According to r2SCAN, an isolated [100] nanowire with a diameter of 0.57 nm, made of ditungsten nitride (I4_1/amd) (9 atoms/cell, cell formula W6N3) (remark: partly reconstructed from the ideal cut; magnetic here, unlike the bulk, perhaps spuriously) has a calculated E_g of 0.13 eV. According to HSE06, a substitutional Hf impurity at the Ta site in ferroelectric lithium metatantalate (R3c) has a nearest-neighbor Hf-O distance (charge state +1) of 1.99 Å and a displacement of Hf from the lattice site in charge state +1 of 0.13 Å. At the r²SCAN+rVV10 level, a substitutional Au impurity at the Bi site in BiSbTe3 (P2/m) (alloy with ordered site occupancies) shows a nearest-neighbor Au-Te distance (charge state -2) of 2.65 Å and a displacement of Au from the lattice site in charge state -2 of 1.28 Å. At the PBE0-D3(BJ) on r²SCAN+rVV10 geometries level, the reaction Ca-O + H2 → Ca-H + H-O of one molecule with one Ca-O bond in vitreous CaMgSi2O6 (at one 2.45 Å bond picked for a low product, with the attacked Ca bonded to 5 O, and the leaving O to 1 Si, 1 Mg and 1 Ca at angles of 98° and 137° to the bond) (remark: barely checked against measurements; a learned potential made the glass; other bonds change too; probably about 0.2 eV too low, to judge by coupled cluster on molecules; the search is unsure in glasses with a metal) shows a relative TS energy ΔE_TS (w.r.t. the gas-phase reactant and guest-free glass) of 1.10 eV. According to ωB97M-V/SMD//B3LYP-D4, the Ge wet-etch step modeled by Ge-Ge cleavage of the Ge(OH)2F-GeH3 cluster with HF in water (associative attack at 1 molar etchant, with 3 more water molecules included explicitly) (remark: this method missed its lab check; the change with temperature is unreliable; ωB97M-V's barriers for Ge and SiGe are far above those from measured etch rates) has an overall free-energy barrier ΔG‡ (80 °C, largest climb from the reactants or any earlier minimum) of 185.4 kJ/mol and a lg(k/s⁻¹) per bond from Eyring theory at 80 °C and c(etchant) = 1 mol/L of -14.6. At the HSE06//r²SCAN+rVV10 level, initially bare α-Al2O3(1-102), after replacing 0.8 O per nm² by S (1.22 nm² slab cell) shows a change in the vacuum level from the unmodified surface, with potentials aligned deep in the slab of 0.40 eV. At the HISS level, interstitial O in non-crystalline In-Zn oxide of metal ratio In:Zn = 1:1 (where, in charge state 0, a peroxide bond joins an O lying 1.96 and 2.09 Å from two Zn atoms to an O lying 2.06 Å from Zn and 2.13 Å from In) (remark: a learned potential made the glass; not checked against measurements, and a related check on crystals missed; a single hole may be bound too weakly; one site in one model) shows a (1-/0) CTL below the CBM of 0.14 eV, a (2-/1-) CTL below the CBM of 1.74 eV, a (1-/0) CTL above the VBM of 2.61 eV and a (2-/1-) CTL above the VBM of 1.01 eV. According to r²SCAN+rVV10, the band of the bend of OH bonded to Si and Zr (mixed with the Si-O stretch of OH bonded to Si; one mode per cell) at the reacting site after the step Zr-O-H* + Hf(NMe2)4 → Zr-O-Hf(NMe2)3* + HNMe2 (earlier: ZrCl4 binds at O-H and loses Cl as HCl, then H2O replaces the grafted group's Cl with OH, releasing HCl (three times)) on α-cristobalite SiO2(101) with a single-silanol density of 4.9 nm⁻² (1.6 nm² per periodic cell) (remark: such values missed their lab check in r2SCAN+rVV10; the product may have lower forms) has a harmonic wavenumber of 996 cm^-1. At the ωB97M-V//r²SCAN+rVV10 level, the ligand transfer F* + HI → I* + HF, which hands I to a top Hf atom (originally bonded to 5 F and 1 O) on amorphous HfO2 film surface carrying 6.7 fluorine atoms per nm² (1.19 nm² slab cell) (remark: not checked against measurements; one patch of a glass that a learned potential made; the surface is metastable, as it has a lower form) shows an energy of the most stable bound state found, relative to the separated reactants of -0.68 eV and a ΔE (most strongly bound state found → separated products) of 0.90 eV. At the HSE06 level, a substitutional Pd impurity at the Ga site in gallium monophosphide (charge 0, spin 3/2, about Td symmetry, nucleus: P with 1 Pd at 2.36 Å and 3 Ga at 2.36 Å, 2.36 Å from the atom with the most spin, mean of 4 alike) (remark: the ground state is unsure; the isotropic part lacks core polarization) shows a smallest-magnitude principal value of the ³¹P hyperfine tensor of 57.5 MHz, a ³¹P A-tensor principal component of second-largest magnitude of 57.5 MHz and a largest-magnitude principal value of the ³¹P hyperfine tensor of 150 MHz. According to PBEsol, Pt segregated at the Σ3 (112)[1-10] symmetric tilt grain boundary in fcc Rh (A = 0.71 nm² per solute) (remark: the same calculation in r2SCAN missed its lab check) has a ΔE_seg for the most stable segregation site, bulk Rh substitutional reference (negative = attractive) of -0.11 eV. According to DD-RSH-CAM, a substitutional Er impurity at the Y site in trigonal yttrium oxide fluoride (remark: this charge state isn't settled) has a nearest-neighbor Er-O distance (charge state +3) of 2.18 Å, a displacement of Er from the lattice site in charge state +3 of 0.25 Å, a nearest-neighbor Er-F distance (charge state +2) of 2.15 Å and a displacement of Er from the lattice site in charge state +2 of 0.23 Å. According to HSE06, a substitutional Pt impurity at the Al site in aluminium nitride (charge -2, spin 1/2, about C1 symmetry, nucleus: Al with 4 N at 1.80 to 1.91 Å, 3.0 Å from the atom with the most spin) (remark: the isotropic part lacks core polarization) has a smallest-magnitude principal value of the ²⁷Al hyperfine tensor of 16.6 MHz, an intermediate-magnitude principal component of A(²⁷Al) of 17.1 MHz and a principal ²⁷Al hyperfine coupling of largest magnitude of 21.7 MHz. According to HSE06, a substitutional Re impurity at the Mg site in magnesium monoxide (total magnetization (μB): 2 for q = +1, 1 for q = 0) has a ΔQ (+1/0) of 1.08 amu^½ Å and a max. atomic displacement, +1/0 of 0.10 Å. According to PBEsol, the open [11-2] step on the (111) surface of nickel (Fm-3m) (vicinal (243), 7.3 Å terraces, step height 1 ML, no reconstruction, Ni site with CN = 11 for r_cut = 2.94 Å) has an outward relaxation perpendicular to the vicinal surface relative to the bulk-terminated position of 0.04 Å, an average bond length change relative to bulk of -0.2 %, an occupied d-band center relative to the Fermi level of -2.01 eV and an on-site magnetic moment m of 0.64 μB. According to LAK on r²SCAN geometries, a Ga atom (bonded to 5 O; 3.99 Å from the defect) at interstitial H (charge -1; as a hydroxyl; nearest metals Ga at 2.6 Å, In at 2.7 Å, In at 2.8 Å, In at 3.0 Å and In at 3.4 Å) in a-In–Ga–Zn–O with cation ratio In:Ga:Zn = 3:2:1 (remark: such values missed their lab check; a learned potential made the glass; it may ionize in a larger cell; metals trap two of the electrons, and in HSE06 such forms are almost never as stable as charge +1) has a ⁷¹Ga quadrupole coupling C_Q (eQV_zz/h) of -11.0 MHz.